First-principles data

[r²SCAN+rVV10] orthorhombic Mg2C3 (No. 43): magnetic moment = 0.00 Bohr magnetons per atom
[r2SCAN meta-GGA] M-type LuTaO4 (No. 15): magnetic moment = 0.00 Bohr magnetons per atom
[r2SCAN meta-GGA] tetragonal Ca2Pd3Sb4 (No. 139): magnetic moment = 0.00 Bohr magnetons per atom
[r2SCAN meta-GGA] tetragonal Mg3CrN4 (No. 121): magnetic moment = 0.00 Bohr magnetons per atom